| Crystal | Case | Functional | Remark | Result |
|---|---|---|---|---|
| surface-hydroxylated (0001) α-Al$_{2}$O$_{3}$ (areal density of bridging OH = 15.3 nm⁻²) | Ni atom (in C5H5Ni; bonded to 5 C, and to 3 O of the surface) of the adsorbed product of the step O-H* + NiCp2 → O-Ni(C5H5)* + CpH, at a coverage of 0.73/nm² | HSE06 ΔSCF on r2SCAN+rVV10 geometries | its lab check passed, but had no case like this; its calibration, in a metal, may not carry over; the product may have lower forms; about the mean of a spin-split line; functionals disagree widely; less sure for a transition metal in a compound | Ni 2p3/2 BE (vs. E$_{vac}$ of the adsorbate-free surface, one-point calibration to experiment) 859.24 eV |
| bare NiSi(010), in the setting Pnma, whose b is the shortest axis | surface Ni atom (bonded to 5 Si, and to 2 C of the adsorbate; 0.1 Å above the adsorbate-free surface's top heavy atom) beside reacted Pt(MeCp)Me3 (split into C2H6Pt (on Ni and Si), C6H7 (on Ni and Si) and CH3 (on Si)), coverage 0.89 per nm² | PBEsol ΔSCF on r2SCAN+rVV10 geometries | its lab check passed, but had no case like this; the thin slab distorts; the surface is metastable, as it has a lower form; its calibration, in a metal, may not carry over; other products may be lower | BE(Ni 2p3/2) relative to the Fermi edge with single-line experimental calibration 852.83 eV |
| pristine Ni(111) | surface Ni atom (bonded to H and 9 Ni; level with the adsorbate-free surface's top heavy atom; one of 2 alike) beside the adsorbed product of the step N2H4 → NHNH2* + H* (N2H4 dissociates at a bond to H), at a coverage of 1.20/nm² | RPBE ΔSCF on r2SCAN+rVV10 geometries | its calibration, in a metal, may not carry over; the product may have lower forms; about the mean of a spin-split line | BE(Ni 2p3/2) relative to the Fermi edge with single-line experimental calibration 851.89 eV |